DFT results

compound & system & functional & average nearest-neighbor distance [Å] & shortest As–neighbor distance in the first coordination shell [Å] & longest As–X distance (X = first-shell neighbor) [Å] \\
\hline
CuAu-ordered GaP$_{0.5}$As$_{0.5}$ & (001)-plane biaxial strain: -3%, cell clamped out of plane & GGA-PBEsol & 2.339 & 2.385 & 2.385 \\